Ba9Ge4O (C2/m), neutral Ba vacancy (14-fold site), 28-atom supercell, elemental reference states
functional: r²SCAN+D3(BJ)-ATM
energy of formation: 2.33 eV

ordered Ga0.5Al0.5As (P3m1), neutral Al vacancy (site 3 of 3), 36-atom supercell, elemental reference states
functional: LDA
remark: doubtful: it includes the strain energy of another functional's geometry
energy of formation: 4.11 eV

ordered MoS0.5Te1.5 (P-6m2), neutral Mo-on-Te antisite (site 3 of 3), 36-atom supercell, elemental reference states
functional: rVV10
remark: doubtful
energy of formation: 3.56 eV

MgSc2Pd4Sn intermetallic (R-3m), neutral Pd vacancy (next to 3 Mg, 6 Pd, 4 Sc and 1 Sn), 32-atom supercell, elemental reference states
functional: HSE06
remark: doubtful: it includes the strain energy of another functional's geometry
energy of formation: 2.00 eV

WCr3 intermetallic (Fm-3m), neutral W-on-Cr antisite (next to 8 Cr), supercell of 32 atoms, under tungsten-rich conditions
functional: BEEF-vdW
remark: doubtful: it includes the strain energy of another functional's geometry
energy of formation: 0.26 eV

Zn2BaGeSi (I4mm), neutral Zn-on-Si antisite, 25-atom supercell, elemental reference states
functional: HSE06
remark: doubtful: it includes the strain energy of another functional's geometry
energy of formation: 0.29 eV

SrMg8Zn4 intermetallic (C2/m), neutral Zn vacancy, 26-atom supercell, elemental reference states
functional: r²SCAN
energy of formation: 1.13 eV

PtZrSe2Te2 (P-3m1), neutral interstitial Te, 24-atom supercell, elemental reference states
functional: r²SCAN+rVV10
energy of formation: 2.62 eV

TiRh2Al8 intermetallic (Immm), neutral Rh vacancy, 33-atom supercell, elemental reference states
functional: PET-MAD-S 1.6 (machine-learned potential)
energy of formation: 3.77 eV

yttrium scandium arsenide (Y5Sc3As8) (R-3m), neutral Y vacancy (site 2 of 3), 32-atom supercell, elemental reference states
functional: r²SCAN+rVV10
remark: doubtful: it includes the strain energy of another functional's geometry
energy of formation: 7.01 eV

magnesium manganese nitride (Mg3MnN3) (P3), neutral Mn vacancy, 42-atom supercell, elemental reference states
functional: r²SCAN
remark: doubtful: it includes the strain energy of another functional's geometry
energy of formation: 4.63 eV

AuCu6Sn5 (Pm), neutral Cu vacancy (next to 2 Cu and 6 Sn), 24-atom cell, from the pure elements
functional: HSE06
remark: doubtful: it includes the strain energy of another functional's geometry
energy of formation: 0.53 eV

silver copper tin telluride (AgCuSnTe3) (P21/m), neutral Cu vacancy, 24-atom supercell, elemental reference states
functional: HSE06
remark: doubtful: it includes the strain energy of another functional's geometry
energy of formation: 0.32 eV

zirconium selenide (ZrSe2) (P63/mmc), neutral Zr vacancy (site 2 of 2), supercell of 36 atoms, under selenium-rich conditions
functional: r²SCAN+D3(BJ)
energy of formation: 0.89 eV

Ca5Cu2Cd (I4/mcm), neutral Cd vacancy, 32-atom cell, from the pure elements
functional: PBEsol
energy of formation: 1.29 eV

Cs2Zn3S4 (Ibam), neutral S vacancy, 36-atom cell, from the pure elements
functional: r²SCAN
energy of formation: 3.53 eV

NbOBrI2 (C2), neutral I vacancy (site 1 of 2), 30-atom supercell, elemental reference states
functional: PBEsol
remark: doubtful: it includes the strain energy of another functional's geometry
energy of formation: 1.54 eV

zirconium bismuth antimonide (Zr6BiSb) (Pm-3), neutral Bi-on-Sb antisite, 32-atom supercell, elemental reference states
functional: MACE-MPA-0 (machine-learned potential)
energy of formation: 0.83 eV

MnCoPt6 intermetallic (P4/mmm), neutral Co-on-Pt antisite (next to 4 Co and 8 Pt), 32-atom supercell, elemental reference states
functional: r²SCAN+rVV10
remark: not the ground state; doubtful: it includes the strain energy of another functional's geometry
energy of formation: 0.06 eV

ordered Hg0.5Zn0.5S0.5Te0.5 (I212121), neutral Zn vacancy, 32-atom supercell, elemental reference states
functional: GAM
remark: doubtful: it includes the strain energy of another functional's geometry
energy of formation: 1.62 eV

Ba3Pt4Zn7 intermetallic (P-1), neutral Zn-on-Pt antisite (7-fold site), 28-atom supercell, elemental reference states
functional: LDA
remark: doubtful: it includes the strain energy of another functional's geometry
energy of formation: 1.82 eV

ScTiMn4 intermetallic (F-43m), neutral Sc-on-Ti antisite, 24-atom supercell, elemental reference states
functional: MACE-MPA-0 (machine-learned potential)
energy of formation: 0.30 eV

Ta3Mo intermetallic (P4/nmm), neutral Ta vacancy (next to 4 Mo and 10 Ta), supercell of 32 atoms, under tantalum-rich conditions
functional: PET-OMat-S (machine-learned potential)
energy of formation: 3.79 eV

Zr5C4N (Immm), neutral Zr vacancy (site 3 of 3), 30-atom supercell, elemental reference states
functional: r²SCAN+SOC
remark: doubtful: it includes the strain energy of another functional's geometry
energy of formation: 7.80 eV